Computed values

r²SCAN+rVV10 run on Hg5Sb2Br5 [No. 2] finished: mean Bader charge (Hg) = 0.21 e, mean Bader charge (Sb) = 0.75 e, mean Bader charge (Br) = -0.51 e
r²SCAN+rVV10 shifted to the HSE06 gap run on K2NaBP2 [C2/m] finished: calculated onset above band gap = 0.36 eV, onset of direct absorption at 10 per μm = 3.07 eV, direct absorption at 589 nm = 0.00 per μm, efficiency of an ideal solar cell 0.5 μm thick by direct absorption = 6.1 %
r²SCAN+rVV10 run on MoO2(OH)2·H2O [Pc] finished: field gradient Vzz (Mo) = -12.1 ×10²¹ V/m², field gradient's asymmetry (Mo) = 0.66, quadrupole coupling size (Mo) = 6.41 MHz, highest NQR line (Mo) = 1.79 MHz
DFT-r2SCAN run on Zn11PtSr [No. 12] finished: mean Bader basin volume (Sr) = 17.8 Å³, mean Bader basin volume (Pt) = 21.8 Å³, mean Bader basin volume (Zn) = 15.3 Å³
DFT-HSE06 run on VSn2InCl8 [No. 2] finished: sizes of the largest moments within atomic spheres (V) = 1.74 μB
DFT-r2SCAN run on Ga6NbTi [No. 123] finished: mean Bader charge (Ti) = 1.18 e, mean Bader charge (Nb) = 0.72 e, mean Bader charge (Ga) = -0.32 e
DFT-r2SCAN run on Ni4SrB [No. 191] finished: electrons per atom (filled shells, Ni 3d) = 8.9, band centre from the Fermi level (filled shells, Ni 3d) = -1.72 eV, electrons per atom (filled shells, B 2p) = 2.8, band centre from the Fermi level (filled shells, B 2p) = -4.07 eV
DFT-r2SCAN run on InAu3 [No. 194] finished: resistivity times mean free path along worst axis = 9.58 ×10⁻¹⁶ Ω m²
r²SCAN shifted to the HSE06 gap run on type-I clathrate Ge19P4Br4 finished: refractive index at long wavelengths = 3.45, electronic permittivity = 11.9, refractive index at 589 nm = 4.12, onset of direct absorption at 1 per μm = 2.38 eV, calculated onset above band gap = 0.10 eV, onset of direct absorption at 10 per μm = 2.44 eV
DFT-r2SCAN run on Mg2SrGe [No. 129] finished: volume = 26.4 Å³/atom
DFT-r2SCAN run on Ti4AuN2S [No. 187] finished: absorption of a small sphere in water (400 to 700 nm) = 18 μm²/μm³, absorption of a small sphere in water (700 to 1350 nm) = 4.9 μm²/μm³
DFT-r2SCAN run on CuPd3Ba2Sb4 [No. 115] finished: interband ε2 (0.5 eV) = 53, interband ε2 (0.75 eV) = 33, interband ε2 (1 eV) = 24, interband ε2 (1.25 eV) = 17, interband ε2 (1.5 eV) = 10, interband ε2 (2 eV) = 6.5
DFT-r2SCAN run on BaSc2(SeO3)4 [P-1] finished: electron density of states mass = 4.1 m_e, effective density of conduction states at 300 K = 2.1e+20 per cm³, distance to the next conduction band = 0.09 eV, hole mass = 2.4 m_e, hole density of states mass = 2.6 m_e, effective density of valence states at 300 K = 1e+20 per cm³
DFT-r2SCAN run on Ca5Ag3 [P63/mcm] finished: daylight through a 10 nm film = 54 %, width of hyperbolic range = 0.00 eV, mean interband ε2 from 800 to 2500 nm = 38
DFT-r2SCAN run on BaScMgPt2 [I-4m2] finished: resistivity times mean free path along worst axis = 27.2 ×10⁻¹⁶ Ω m²
DFT-r2SCAN run on lutetium molybdate [No. 113] finished: nearest neighbours (Mo–O) = 1.75 Å, nearest neighbours (Lu–O) = 2.19 Å